crystal; case; method; remark; stable defect charge state q from VBM to CBM of Si [e]
O dangling bond (backed by one Si) with added H near the interface of SiO2 on Si(001) (model 4); z = 3.1 Å into amorphous SiO₂, with z = 0 at interface 2; HISS; "one site in one model; shallow levels aren't counted; a lower structure may be missing"; 0.00